First-principles data

| Crystal | Space group | Theory | Bulk modulus [GPa] |
|---|---|---|---|
| Be5Te4Se | I-4m2 | r2SCAN+rVV10 | 64 |